formula & space group & case & functional & remark & result \\
\hline
strontium tungsten oxide Sr7W4O19 & C2/m & - & r2SCAN & - & electronic permittivity by r2SCAN 4.27 \\
intermetallic Lu2AgHg & Fm-3m & - & r²SCAN+rVV10 & - & magnetic moment 0.00 μB per atom \\
Co19Si8B4 & C2 & - & r2SCAN & - & formation energy -0.33 eV per atom \\
MgAg2In & Fm-3m & - & r2SCAN & - & magnetic moment 0.00 μB per atom \\
barium magnesium antimonide BaMg2Sb2 & P-3m1 & - & r2SCAN & - & shear modulus 27 GPa; Young's modulus 67 GPa \\
lanthanum platinum silicide La2Pt3Si & P21/m & - & r2SCAN & - & density 11.46 g/cm³; energy above competing phases 53 meV/atom; cohesive energy 6.11 eV/atom; states at Fermi level 0.53 per eV per atom \\
ordered AgAlSe0.5S1.5(001) surface & C2 & - & r2SCAN & - & surface energy 0.48 J/m² \\
intermetallic Fe2MoAl & Fm-3m & - & r2SCAN & - & shear modulus 94 GPa; Young's modulus 236 GPa \\
intermetallic Zr2Hg & I4/mmm & - & Meep, on r²SCAN & - & contrast of the mask's dense lines 93.0 %; mask's difference in best focus between two pitches 12.5 nm \\
lithium titanium chloride Li2TiCl6 & P-31m & - & r²SCAN+rVV10 & - & magnetic moment 0.00 μB per atom \\
magnesium hafnate (MgHfO3) & R3c & (10-14) surface & r2SCAN & may be polar & surface energy 1.92 J/m² \\
Al2ZnGeN4 & I-42m & - & derived from first-order quasi-harmonic phonons in HSE06 (with r²SCAN's k-mesh correction) & - & thermoelastic relaxation strength at 300 K by HSE06 2.57 parts per thousand \\
calcium zinc oxide Ca3ZnO4 & Cm & - & r2SCAN & - & magnetic moment 0.00 μB per atom \\
Ge2Te3 & R-3m & temperature: 300 & Boltzmann equation in r²SCAN+rVV10 & without scattering by electrons; metallic, and in good metals electrons carry most of the heat; the lattice part leaves out scattering by electrons, so may be too high & mean lattice thermal conductivity at 300 K by the Boltzmann equation in r2SCAN 1.89 W/(m K); lattice thermal conductivity in its worst direction at 300 K by the Boltzmann equation in r2SCAN 0.69 W/(m K); ratio of the lattice thermal conductivity in r2SCAN with dispersion forces at 300 K in the best direction to that in the worst 3.63 \\
CaLaPt2P2 & P-3m1 & - & r²SCAN, from the optical spectrum & - & plasma energy of the free electrons 3.94 eV \\
intermetallic Fe5Ir3 & Cmmm & - & r2SCAN & - & density 13.47 g/cm³; energy above competing phases 10 meV/atom; cohesive energy 5.75 eV/atom; states at Fermi level 0.30 per eV per atom \\
lanthanum bismuth nitride La2BiN & P4/nmm & - & r2SCAN & - & volume 27.9 Å³ per atom \\
barium yttrium iron oxide Ba2YFeO5 & P21/c & - & r²SCAN+U & - & largest atomic moment 3.72 μB; magnetisation 0.00 T; lead of parallel spins over the best other order -3 meV per magnetic atom \\
Co3Ni13 & Amm2 & - & r²SCAN+rVV10 & - & magnetic moment 0.94 μB per atom \\
CsSb2S4 & P-1 & - & r²SCAN+rVV10 with independent particles and HSE06's gap, at long wavelengths & - & long-wave birefringence by independent particles 0.368; long-wave refractive index by independent particles 2.69 \\
lithium indium ditelluride (LiInTe2) & I-42d & - & r²SCAN with independent particles and HSE06's gap, where absorption reaches 1 per μm & - & photon energy at which absorption reaches 1 per μm 2.53 eV \\
YPt3Si & P4mm & (111) surface & r2SCAN & - & surface energy 1.37 J/m² \\
Ni3RhSi4 & Pm & (011) surface, no spin & r2SCAN & - & surface energy 1.68 J/m² \\
Ag2CdSnTe4 & I-4 & - & HSEsol & - & calculated band gap 0.77 eV \\